First-principles data

DFT-r2SCAN gives KCuF5 (space group Imma) a mh* along b of 0.31 mₑ, a mh* along c of 8.7 mₑ and a hole effective mass along the a axis of 8.8 mₑ.

r2SCAN+rVV10 gives K₅PdO₂I (space group No. 123) an in-plane (ab) hole effective mass of 19 mₑ and a mh* along c of 4.9 mₑ.

r2SCAN+rVV10 predicts that RbLiAgBr₃ (space group No. 11) has a mh* along b of 1.2 mₑ and a hole effective mass mh* at 9° from the (100) normal of 30 mₑ.

r2SCAN+U predicts that CoFeAlO₄ (space group No. 91) has an in-plane (ab) hole effective mass of 1.8 mₑ and a mh* along c of 6.1 mₑ.

DFT-r2SCAN predicts that Ag₃Sc₃ZrSe₈ (space group No. 166) has an in-plane (ab) hole effective mass of 0.29 mₑ and a mh* along c of 0.90 mₑ.

r2SCAN+U gives Mg₂MnSbO₆ (space group No. 11) a mh* along c of 2.7 mₑ and a mh* along b of 3.2 mₑ.

r2SCAN+rVV10 predicts that C₁₄H₂₀Br₂O₂ (space group No. 14) has a hole effective mass at 3° from the c axis of 2.1 mₑ, a hole effective mass mh* at 3° from the (100) normal of 2.9 mₑ and a mh* along b of 20 mₑ.

DFT-r2SCAN gives AlCr₃VS₈ (space group No. 160) an in-plane (ab) hole effective mass of 14 mₑ and a mh* along c of 11 mₑ.

DFT-r2SCAN predicts that ZnBeSe2 (space group Pna21) has a hole effective mass along the a axis of 0.74 mₑ, a mh* along b of 0.80 mₑ and a mh* along c of 1.3 mₑ.

r2SCAN+rVV10 gives Cs₃AuS₂ (space group No. 167) an in-plane (ab) hole effective mass of 2.6 mₑ and a mh* along c of 2.6 mₑ.

DFT-r2SCAN predicts that NaNb₃O₈ (space group No. 59) has a hole effective mass along the a axis of 2.9 mₑ, a mh* along b of 5.2 mₑ and a mh* along c of 15 mₑ.

r2SCAN+rVV10 gives C₁₀H₆B₂N₄F₄ (space group No. 12) a hole band mass in a direction inclined at 17° to [100] of 1.1 mₑ and a mh* (17° from c*) of 14 mₑ.

r2SCAN+U predicts that RbFeF₄ (space group No. 59) has a mh* along b of 5.7 mₑ, a hole effective mass along the a axis of 8.5 mₑ and a mh* along c of 22 mₑ.

r2SCAN+rVV10 predicts that SnPTe₃ (space group No. 7) has a mh* along b of 0.69 mₑ, a mh* (18° from c*) of 0.87 mₑ and a hole band mass in a direction inclined at 18° to [100] of 2.4 mₑ.

r2SCAN+U gives Sr₃CoNbO₇ (space group No. 1) a hole effective mass along the a axis of 0.64 mₑ and a hole effective mass mh* at 11° from the b* axis of 0.94 mₑ.

DFT-r2SCAN predicts that LaH(CN₂) (space group No. 11) has a hole effective mass at 16° from the c axis of 0.78 mₑ, a hole effective mass mh* at 16° from the (100) normal of 1.7 mₑ and a mh* along b of 2.3 mₑ.

r2SCAN+rVV10 predicts that C₂₄H₃₂Lu₂O₂₂ (space group No. 2) has a hole band mass in a direction inclined at 5° to [100] of 3.0 mₑ and a mh* along b of 24 mₑ.

DFT-r2SCAN gives Dy₂Te₄SO₁₄ (space group No. 2) a hole band mass in a direction inclined at 17° to [100] of 4.4 mₑ, a mh* (24° from b) of 7.3 mₑ and a mh* (20° from c*) of 12 mₑ.

r2SCAN+rVV10 predicts that CsRbSnF₄ (space group No. 107) has an in-plane (ab) hole effective mass of 1.4 mₑ.

r2SCAN+U+rVV10 predicts that CrBr₂Cl (space group No. 12) has a hole effective mass at 6° from [101] of 1.6 mₑ, a mh* along b of 1.8 mₑ and a hole effective mass at 7° from [101̄] of 5.0 mₑ.

r2SCAN+U gives NaAl₂WO₆ (space group No. 15) an effective hole mass mh parallel to [101̄] of 11 mₑ and a mh* along b of 26 mₑ.

DFT-r2SCAN gives CaLa₂SnO₆ (space group No. 146) an in-plane (ab) hole effective mass of 1.5 mₑ and a mh* along c of 2.9 mₑ.

r2SCAN+rVV10 predicts that BaUS3 (space group Imma) has a mh* along c of 2.9 mₑ, a hole effective mass along the a axis of 3.4 mₑ and a mh* along b of 4.0 mₑ.

DFT-r2SCAN gives Ca₆N₃ICl₂ (space group No. 164) an in-plane (ab) hole effective mass of 1.8 mₑ.